DFT results

| compound | symmetry | method | bulk modulus K [GPa] |
|---|---|---|---|
| SnRbS4 | No. 14 | r2SCAN+rVV10 | 23 |
| Rh3Ru2 | No. 12 | r2SCAN meta-GGA | 303 |
| CoSrSi | No. 129 | r2SCAN+rVV10 | 44 |
| CuBa2O2Br | No. 166 | r2SCAN+rVV10 | 48 |
| GaSr3Ge3 | No. 44 | r2SCAN+rVV10 | 47 |
| Ru5Hf4Dy | No. 166 | r2SCAN meta-GGA | 187 |
| SrMn2As2 | I4/mmm | r2SCAN meta-GGA | 51 |
| Ti9O17 | No. 2 | r2SCAN meta-GGA | 206 |